DFT results

Task: estimate the TASK result for an F-decorated N dangling bond with two Si neighbours near the interface of Si3N4 on the polar surfaces of Al0.25Ga0.75N (Si3N4/Al0.25Ga0.75N interface #2 (N-polar, (000-1)), 1.8 Å on the amorphous Si3N4 side) (remark: one site in one model; one charge is only metastable; a lower structure may be missing; the passivant doesn't stay bonded at the defect; the defect moves or rebonds away from this site; a nearby site is lower; a lower state of another sort isn't counted; the same calculation in HSE06 missed its lab check).
Answer: ε(-1/-2) − E_VBM, Al0.25Ga0.75N -1.36 eV

Q: What does r2SCAN meta-GGA give for a Ga vacancy near the SiO2/Al0.25Ga0.75N interface, polar faces (1.2-Å depth in Al0.25Ga0.75N relative to interface 2, (000-1) (N-polar) Al0.25Ga0.75N face adjoining SiO2, bonded to 4 N atoms) (remark: one site in one model; a metastable level in HSE06; includes a wider rearrangement of the stack; not converged with the cell's size; the same calculation in HSE06 missed its lab check)?
A: The ε(+1/0) − E_VBM, Al0.25Ga0.75N is 1.39 eV.

Task: estimate the TASK result for a •N≡Al3 dangling bond with an added F, near the interface of Al2O3 on Al0.25Ga0.75N(0001) (d = 1.3 Å into Al0.25Ga0.75N, interface 2: N-polar Al0.25Ga0.75N(000-1)/Al2O3) (remark: one site in one model; a lower structure may be missing; the passivant doesn't stay bonded at the defect; the defect moves or rebonds away from this site; the same calculation in HSE06 missed its lab check).
Answer: ε(0/-1) − E_VBM, Al0.25Ga0.75N 0.66 eV and ε(-1/-2) − E_VBM, Al0.25Ga0.75N 1.42 eV

Task: estimate the HSE06 hybrid DFT result for Ga vacancy near the interface of coherently strained Al0.25Ga0.75N on GaN(0001) (depth 1.0 Å in GaN, interface 1 = Ga-polar (0001) GaN meeting Al0.25Ga0.75N, 4 N nearest neighbours) (remark: one site in one model; this method missed its lab check).
Answer: ε(-1/-2) − E_VBM, Al0.25Ga0.75N 2.04 eV, depth of the (-1/-2) level below the Al0.25Ga0.75N conduction band minimum 1.68 eV, ε(-2/-3) − E_VBM, GaN 2.21 eV, depth of the (-2/-3) level below the GaN conduction band minimum 1.00 eV, ε(-2/-3) − E_VBM, Al0.25Ga0.75N 2.44 eV and depth of the (-2/-3) level below the Al0.25Ga0.75N conduction band minimum 1.28 eV